DFT results

We ran r2SCAN meta-GGA on the (011) facet of CrSn2 (Fddd) (Sn-terminated, with Cr beneath) and found that its work function is 4.2 eV.
We ran r2SCAN with HSE06 band edges on an As-on-Zn antisite defect (As_Zn) in CaZn2As2 (P-3m1) (growth conditions most conducive to defect formation) (remark: further charges may be stable) and found that its formation energy with Fermi level in mid gap is 1.96 eV.
We ran HSE06 hybrid DFT on Br substituting for Se (Br_Se) in 2H-MoSe2 (P63/mmc) and found that its zero phonon line (hole capture at charge 0) is 0.96 eV, its relaxation energy (hole capture at charge 0) is 0.15 eV, its mean phonon energy (hole capture at charge 0) is 27 meV, its lower bound on the Huang Rhys factor (hole capture at charge 0) is 5.5, its classical barrier to nonradiative capture (hole capture at charge 0) is 1.15 eV and its emission peak if radiative (hole capture at charge 0) is 0.82 eV.
We ran r2SCAN+rVV10 with HSE06 band edges on a native Cl interstitial (Cl_i) in DyAl3Cl12 (P3112) and found that its unpaired electrons (charge +1) is 0.00, its unpaired electrons (charge 0) is 1 and its unpaired electrons (charge -1) is 0.00.
When the (10-12) facet of Mg2VO3 (P-3m1) (Mg2VO3-terminated, with Mg2VO3 beneath, from the bulk band edges) is calculated with r2SCAN+U, the electron affinity is -0.2 eV.
When the (01-12) facet of LaRh3 (R-3m) (terminated by 3 Rh, with La beneath) is calculated with r2SCAN meta-GGA, the outer atoms move out from slab middle (Rh) is -0.22 Å.
We ran HSE06 hybrid DFT on the (010) surface of BaCoOS (Cmcm) (ending in S over Ba, from the bulk band edges) and found that its ionization energy is 6.0 eV.
We ran r2SCAN+rVV10 with HSE06 band edges on Mg on Cu's site in Cu3TaTe4 (P-43m) (in the growth that favours it most) and found that its formation energy with Fermi level in mid gap is 1.23 eV.
We ran r2SCAN+rVV10 with HSE06 band edges on Li substituting for Hg (Li_Hg) in ordered Hg0.25Zn0.75Se (Pmn21) (growth conditions most conducive to defect formation) and found that its formation energy with Fermi level at valence band top (charge 0) is 0.80 eV and its formation energy with Fermi level at valence band top (charge -1) is 0.86 eV.
We ran HSE06 hybrid DFT on a native Hf interstitial (Hf_i) in Ba2Hf3O8 (C2/m) and found that its transition level above valence band (+4/+3) is 4.01 eV, its transition level below conduction band (+4/+3) is 1.69 eV, its transition level above valence band (+3/+2) is 5.00 eV and its transition level below conduction band (+3/+2) is 0.70 eV.
When F on O's site next to a vacancy of Hf in HfO2 (Pca21) is calculated with HSE06 hybrid DFT (remark: F_O–v_Hf can rearrange into a lower defect), the net spin moment (charge -1) is 0 μB and the net spin moment (charge -3) is 0 μB.
When a Zn vacancy (V_Zn) in BaZnP2O7 (P-1) (growth conditions most conducive to defect formation) is calculated with r2SCAN with HSE06 band edges, the formation energy with Fermi level at valence band top (charge +1) is 3.07 eV, the formation energy with Fermi level at valence band top (charge 0) is 3.99 eV, the formation energy with Fermi level at valence band top (charge -1) is 4.36 eV and the formation energy with Fermi level at valence band top (charge -2) is 6.98 eV.